Relaxed structures from a DFT study of one impact of a neutral 25 eV Ar atom on Si(111), with one Cl on each top Si atom; incident along the normal, on a line that passes 1.72 Å from Cl 2.1 Å above the top and 1.72 Å from Si at the top

They can include metastable forms, forms that only their symmetry keeps from distorting, and reference structures, such as a clean host or a free molecule. Many lattices were held, and may come from another functional. Learned potentials proposed many of the starting structures, and made any amorphous part.

A slab (9 Cl, 9 H and 72 Si atoms), relaxed in r2SCAN with the first 27 atoms held:
90
Lattice="5.7655 9.9861 0 -11.531 0 0 0 0 27.7" pbc="T T F"
H -9.61 1.11 2
H -5.766 1.11 2
H -1.922 1.11 2
H -7.688 4.439 2
H -3.844 4.439 2
H 0 4.439 2
H -5.766 7.767 2
H -1.922 7.767 2
H 1.922 7.767 2
Si -9.609 1.11 3.495
Si -5.766 1.11 3.495
Si -1.922 1.11 3.495
Si -7.687 4.438 3.495
Si -3.844 4.438 3.495
Si 0 4.438 3.495
Si -5.766 7.767 3.495
Si -1.922 7.767 3.495
Si 1.922 7.767 3.495
Si -7.687 0 4.28
Si -3.844 0 4.28
Si 0 0 4.28
Si -5.766 3.329 4.28
Si -1.922 3.329 4.28
Si 1.922 3.329 4.28
Si -3.844 6.657 4.28
Si 0 6.657 4.28
Si 3.844 6.657 4.28
Si -7.687 0.001 6.629
Si -3.844 0.001 6.629
Si 0 0.001 6.629
Si -5.765 3.33 6.629
Si -1.922 3.33 6.629
Si 1.922 3.33 6.629
Si -3.843 6.658 6.629
Si 0 6.659 6.629
Si 3.844 6.658 6.629
Si -7.687 2.218 7.413
Si -3.843 2.218 7.413
Si 0.001 2.218 7.413
Si -5.765 5.547 7.413
Si -1.921 5.546 7.413
Si 1.923 5.546 7.413
Si -3.843 8.875 7.413
Si 0.001 8.876 7.413
Si 3.845 8.875 7.413
Si -7.687 2.22 9.763
Si -3.843 2.22 9.763
Si 0 2.22 9.763
Si -5.765 5.549 9.763
Si -1.921 5.549 9.763
Si 1.923 5.549 9.763
Si -3.843 8.878 9.763
Si 0.001 8.878 9.763
Si 3.844 8.878 9.763
Si -9.608 1.108 10.548
Si -5.765 1.108 10.548
Si -1.921 1.108 10.548
Si -7.687 4.437 10.548
Si -3.842 4.437 10.548
Si 0.001 4.437 10.548
Si -5.764 7.766 10.548
Si -1.921 7.766 10.548
Si 1.923 7.766 10.548
Si -9.608 1.111 12.904
Si -5.765 1.111 12.904
Si -1.921 1.111 12.904
Si -7.687 4.44 12.904
Si -3.843 4.44 12.904
Si 0.001 4.44 12.904
Si -5.765 7.769 12.904
Si -1.921 7.769 12.904
Si 1.923 7.769 12.904
Si -3.842 -0.001 13.673
Si -9.608 3.328 13.673
Si -5.764 3.328 13.673
Si -1.92 3.328 13.673
Si -7.686 6.656 13.673
Si -3.842 6.656 13.673
Si 0.001 6.657 13.673
Si -5.764 9.985 13.673
Si -1.92 9.985 13.673
Cl -11.529 0 15.736
Cl -7.686 0 15.737
Cl -3.842 0 15.737
Cl -9.607 3.328 15.737
Cl -5.764 3.329 15.737
Cl -1.919 3.328 15.737
Cl -7.686 6.657 15.737
Cl -3.842 6.658 15.737
Cl 0.002 6.658 15.737
